## fluorinated monoclinic HfO2(001) surface with 7.6 bridging F atoms per nm², surface Hf atom (bonded to 4 O, 2 F and H; 1.1 Å below the adsorbate-free surface's top heavy atom) beside intact adsorbed SiH4, coverage = 0.95/nm2
r2SCAN on r2SCAN+rVV10 geometries results
remark: one of several forms of this termination; the surface is metastable, as it has a lower form
ground-state QTAIM charge of Hf: 2.63 e
Bader charge on core-ionised Hf, counting the hole's positive charge: 2.79 e